Q: What does CCSD(T)//ωB97X-D3(BJ) give for the gas-phase dissociation MgCp(SH) → Mg(SH) + Cp (remark: not checked against measurements)?
A: The D_0 is 3.67 eV.

Q: What does r2SCAN+rVV10 give for pseudomorphic titanium on palladium (110) (remark: this method missed its lab check on wetting; the slab's magnetism may be an artefact)?
A: The subsurface burial energy of the first monolayer, per atom (negative if burial is favored) is -0.72 eV.

Task: estimate the r2SCAN result for a substitutional chlorine impurity (Cl_O) in amorphous In-Ga-Zn-O of composition In:Ga:Zn = 5:1:6 (O site originally coordinated by Ga (1.82 Å) and two In (2.13, 2.19 Å), EF at the CBM, referenced to ½Cl2 and ½O2) (remark: a learned potential made the glass; not checked against measurements; one site in one model).
Answer: E_form, charge state +1 1.14 eV

Task: estimate the RPBE//r2SCAN+rVV10 result for the reaction SiH4(g) + H* → SiH3* + H2(g) (exchange with a surface group; the molecule's Si atom gives one of its own H atoms to the leaving group, and takes the surface's) at a surface Ga atom on H-covered (0001) surface of GaN (H-covered to 0.75 monolayer, 1.05 nm² periodic surface cell) (remark: not checked against measurements; the saddle covers only part of the step).
Answer: activation barrier relative to the adsorbed state 1.11 eV, ETS relative to separated reactants 1.09 eV and reverse barrier from the adsorbed products 0.90 eV

Task: estimate the ωB97M-V//ωB97X-D3(BJ) result for the gas-phase dissociative ionization e⁻ + Hdmae → NMe2 + CH2CH2OH⁺ (rearranged) + 2 e⁻ (parent molecule: 2-dimethylaminoethanol).
Answer: reaction threshold energy from thermochemistry at 0 K 9.68 eV

Task: estimate the rev-vdW-DF2 result for CHCHCHC adspecies on the Al termination of Al3Ti(110).
Answer: net Bader charge of the adsorbate -2.87 e, ΔΦ upon adsorption (1 adsorbate per 1.4 nm²) -0.12 eV and highest-frequency harmonic mode of the adsorbate 3022 cm^-1

Q: What does harmonic transition-state theory on rev-vdW-DF2 give for the reaction Al(C2H5)3* → Al(C2H5)2* + C2H5* on Al/Ni-terminated NiAl(110) precovered with 4.3 CO per nm² (simulation cell of 0.94 nm² in the surface plane) (remark: this method missed its lab check on clean surfaces' barriers; it may split as it lands; may be too fast, as any rise to the separated fragments isn't counted)?
A: The log10 of the rate constant of the forward reaction in s⁻¹ at 200 °C is 12.1, the log10 of the rate constant of the forward reaction in s⁻¹ at 300 °C is 12.3 and the log10 of the rate constant of the forward reaction in s⁻¹ at 400 °C is 12.5.

Q: What does BEEF-vdW on rev-vdW-DF2 geometries give for an ordered monolayer of the phosphonic acid C6H7O3P (R-PO(OH)2 → RPO3H* + ½ H2, R = phenyl) on unmodified tantalum (110) (areal density 3.72 nm⁻², 2-molecule supercell) (remark: this kind of calculation missed its lab check; such changes were mostly too negative)?
A: The work-function modification Δϕ due to the coating is -2.55 eV.

Task: estimate the r2SCAN result for Au on Si's site next to interstitial O in diamond cubic Si (Fd-3m) (charge +1) (remark: such values missed their lab check; one k-point can split like atoms by about 0.3 eV; the frozen core may make Si's shifts 10 to 20% too large).
Answer: Si 2p initial-state CLS (binding-energy scale, perfect-crystal reference) of one atom at a distance of 3.9 Å from the defect centre 0.38 eV, Si 2p initial-state CLS (binding-energy scale, perfect-crystal reference) of one atom at a distance of 4.0 Å from the defect centre 0.38 eV, Si 2p initial-state CLS (binding-energy scale, perfect-crystal reference) of one atom at a distance of 4.7 Å from the defect centre 0.11 eV, Si 2p initial-state CLS (binding-energy scale, perfect-crystal reference) of one atom at a distance of 4.8 Å from the defect centre 0.20 eV and Si 2p initial-state CLS (binding-energy scale, perfect-crystal reference) of one atom at a distance of 5.0 Å from the defect centre 0.35 eV

Task: estimate the transition-state theory on CCSD(T)//PBE0-D3(BJ) with Lindemann falloff result for the gas-phase reaction CH3N(CH3)CHO → HN(CH3)2 + CO (remark: the same calculation in ωB97M-V missed its lab check on main-group rates).
Answer: log10(k_uni/s⁻¹) at 300 °C, 100 Pa N2 buffer gas -16.5

Q: What does PBEsol + Boltzmann transport with a constant relaxation time give for Y3Cu4Ge4 (Immm, #71) (r2SCAN-optimized geometry with lattice parameters a < b < c) (remark: the same calculation in r2SCAN missed its lab check on Hall coefficients for a constant mean free path; so anisotropic that a polycrystal's value can lie far from the mean)?
A: The ordinary Hall effect (OHE) coefficient in a weak a-axis magnetic field at 295 K (negative for electrons) is 6.17 ×10⁻¹⁰ m³/C, the 295 K ordinary Hall coeff. (low field, B along b, − for electrons, + for holes) is 0.266 ×10⁻¹⁰ m³/C, the low-field ordinary Hall coefficient RH at 295 K for B ∥ c is 9.16 ×10⁻¹⁰ m³/C and the ordinary ⟨RH⟩ (295 K, B → 0, orientation average) is 5.20 ×10⁻¹⁰ m³/C.

Task: estimate the PBEsol result for the β-Sn STGB with boundary plane (111) and tilt axis [1-10] (remark: not checked against measurements).
Answer: W_sep 1.12 J m-2

Q: What does one-shot HSE06 on r2SCAN+rVV10 orbitals and geometries give for a free-standing (011) slab of antipolar orthorhombic (Pbca) ZrO2 with 7 cation layers (indices defined for lattice constants 10.1, 5.3, 5.1 Å, nothing adsorbed) (remark: not checked against measurements)?
A: The surface energy γ (mean of both faces) is 1.61 J m-2, the E − E(bulk monoclinic P21/c) is 582.4 meV per cation and the bulk energy of the parent phase with respect to monoclinic P21/c bulk is 54.5 meV per cation.

Task: estimate the PBE0-D3(BJ)/SMD//B3LYP-D4 result for HF attack on cluster-modeled low-k organosilicate (Si(CH3)(OH)2-OH) in water with Si-O bond rupture (3 additional explicit H₂O, etchant at 1 mol L⁻¹, associative reaction path) (remark: this method missed its lab check; the change with temperature is unreliable).
Answer: log10 of the per-bond transition state theory rate in s⁻¹ at 80 °C in 1 M etchant 0.3

Task: estimate the rev-vdW-DF2//r2SCAN+rVV10 result for the removal of one surface atom as AlH(g) on initially bare Al(111), after adsorbing 10.9 H per nm² (0.83 nm² cell) (remark: not checked against measurements; a rebuilt layer, which a real surface needn't reach; an upper bound).
Answer: lowest removal energy found among the sites, with any ligands supplied by the surface 3.23 eV

Q: What does r2SCAN-D4//ωB97X-D3(BJ) give for the gas-phase dissociative electron attachment e⁻ + Si(NMe2)(OEt) → Si(OEt)⁻ + NMe2 (remark: not checked against measurements)?
A: The reaction threshold energy from thermochemistry at 0 K is 3.10 eV.

Task: estimate the ωB97M-V//ωB97X-D3(BJ) result for the gas-phase ion-pair formation e⁻ + GaCl2(NEtMe) → GaCl2⁻ + NEtMe⁺ (rearranged) + e⁻ (remark: not checked against measurements).
Answer: reaction threshold energy from thermochemistry at 0 K 5.18 eV

Task: estimate the r2SCAN result for an O atom (bonded to 2 In, 1 Ga and 2 Zn; 3.29 Å from the defect) at an O vacancy holding one H (charge -1; as H on metal; the missing O was bonded to 2 Ga and 1 Zn; nearest metals In at 1.8 Å, Zn at 2.1 Å, Ga at 2.7 Å, In at 3.0 Å and Ga at 3.1 Å) in amorphous In-Ga-Zn oxide (In:Ga:Zn = 1:1:2) (remark: not checked against measurements; a learned potential made the glass; it may ionize in a larger cell; metals trap two of the electrons, and in HSE06 such forms are almost never as stable as charge +1; without the cell's charged background, about 0.2 eV higher per unit of positive charge; with the core hole its sign may differ).
Answer: O 1s BE shift (initial state only) vs. mean O BE of the defect-free film -0.59 eV and initial-state oxygen 1s core-electron binding energy minus that of the same atom without the defect -0.58 eV

Task: estimate the RPBE//PBE0-D3(BJ) result for the gas-phase reaction Ta(N(CH3)2)5 → Ta(CH3NCH2)(N(CH3)2)3 + HN(CH3)2 (remark: the same calculation in ωB97M-V missed its lab check on main-group barriers).
Answer: ΔH‡_298 (single step) 122.8 kJ/mol

Task: estimate the LAK result for LuZn3 (Pnma, #62) (r²SCAN meta-GGA geometry, axes labelled c, a, b from longest to shortest).
Answer: specific Sharvin conductance, (111) plane 0.510 ×10¹⁵ S/m²

Task: estimate the r2SCAN result for a Ga atom (bonded to 5 O; 3.95 Å from the defect) at an O vacancy holding two H (charge +2; as one H on metal and a hydroxyl; the missing O was bonded to 3 In and 1 Zn; nearest metals Zn at 1.8 Å, In at 2.1 Å, In at 2.4 Å, In at 2.4 Å and Ga at 3.8 Å) in In-Ga-Zn oxide (amorphous, 2:1:1 metal atomic ratio) (remark: such values missed their lab check; a learned potential made the glass).
Answer: gallium-71 quadrupolar coupling C_Q 18.8 MHz and asymmetry parameter of the nuclear quadrupole interaction 0.34

Task: estimate the r2SCAN result for an In atom (bonded to 5 O; 2.88 Å from the defect) at interstitial H (charge -1; as a hydroxyl; nearest metals Ga at 2.4 Å, Ga at 2.5 Å, Zn at 2.6 Å, Zn at 2.7 Å and In at 2.8 Å) in amorphous In-Ga-Zn oxide (In:Ga:Zn = 1:3:2) (remark: such values missed their lab check, which had only other elements; a learned potential made the glass; metals trap two of the electrons, and in HSE06 such forms are almost never as stable as charge +1).
Answer: QCC C_Q for In-115 80 MHz and asymmetry parameter of the nuclear quadrupole interaction 0.79

Task: estimate the HISS + one-dimensional multiphonon theory with HSE06 coupling result for a Co dopant on a Ga site in indium gallium zinc oxide (InGaZnO4) (P2/m, #10) (cation-ordered structure, total magnetic moment 4 μB for q = 0 and 3 μB for q = -1) (remark: other routes probably dominate; such values missed their lab check badly, and real capture can be far faster).
Answer: direct MPE electron capture cross section at 300 K (initial charge 0) 3.7e-19 cm² and σp (direct multiphonon, 300 K, q = -1) 9.5e-18 cm²

Q: What does dielectric-dependent range-separated hybrid r2SCAN give for Na on Mo's site in free-standing monolayer 2H-MoS2?
A: The most positive stable charge state is 1 e and the most negative thermodynamically stable charge is -2 e.